{"compound": "CuLi3", "space_group": "No. 221", "method": "DFT (r2SCAN)", "average volume per atom [A^3/atom]": 15.1}
{"compound": "zinc silicon nitride", "space_group": "No. 156", "system": "+2% biaxial strain parallel to (0001), zero out-of-plane strain", "method": "PBEsol+U", "direction-averaged hole mass m_h (harmonic mean) [m_e]": 0.676, "strain-induced change in total energy [meV atom⁻¹]": 10.71, "average in-plane stress (σ_xx + σ_yy)/2 (tensile > 0) [GPa]": 8.629}
{"compound": "AgGaTe2", "space_group": "I-42d", "method": "DFT (PBE)", "calculated band gap [eV]": 0.20, "expt.": "band gap 1.32 eV (chalcopyrite, direct)"}
{"compound": "W2TaCu", "space_group": "No. 99", "method": "DFT (PBEsol)", "electron-phonon resistivity at 300 K [uOhm cm]": 15.4}